{"compound": "KPt2In2 intermetallic", "space_group": "I4/mmm, tetragonal", "method": "r2SCAN+rVV10", "shear modulus [GPa]": 19, "Young's modulus [GPa]": 53}
{"compound": "neodymium telluride NdTe3", "space_group": "Cmcm, orthorhombic", "method": "r2SCAN+rVV10", "remark": "4f levels left out", "calculated band gap [eV]": 0.00}
{"compound": "potassium neodymium bromide K2NdBr5", "space_group": "Pnma, orthorhombic", "method": "r2SCAN+rVV10", "density [g/cm³]": 4.13, "energy above competing phases [meV/atom]": -48}
{"compound": "TiNiSi-type LaPtSn", "space_group": "Pnma", "method": "r2SCAN+rVV10", "bulk modulus [GPa]": 104}
{"compound": "holmium niobium silicide Ho2Nb3Si4", "space_group": "Pnma, orthorhombic", "system": "(101)-oriented surface", "method": "r2SCAN", "work function [eV]": 3.56}
{"compound": "Y4Mg3Co2", "space_group": "P2/m", "system": "(100) surface", "method": "r2SCAN+rVV10", "surface energy [J/m2]": 1.07}
{"compound": "wurtzite InAs", "space_group": "P63mc, hexagonal", "measured": "InAs (F-43m): surface energy 0.43 J/m² (single crystal, (110) face, indentation)", "method": "r2SCAN+rVV10", "flatness of the equilibrium shape": 1, "mean surface energy of the equilibrium shape [J/m²]": 0.677}
{"compound": "Cu2ZrTe3", "space_group": "C2/m", "method": "r2SCAN+rVV10", "formation energy [eV/atom]": -0.60}